Simulation summary

Calculations on monoclinic Ag3NbPdPt in #12 with r2SCAN-L (remark: doubtful: it includes the strain energy of another functional's geometry) yield a ΔEf of -0.05 eV/atom.
With HSE06+D3(BJ), we obtain for trigonal MoS2Se2W in #156 (remark: doubtful: it includes the strain energy of another functional's geometry) a ΔEf of -0.84 eV/atom.
Calculations on orthorhombic AsCd2CsRbSb in #38 with SOGGA11 (remark: doubtful: it includes the strain energy of another functional's geometry) yield a ΔEf of -0.27 eV/atom.
Calculations on cubic AuRh7 in #225 with BLYP yield a ΔEf of 0.10 eV/atom.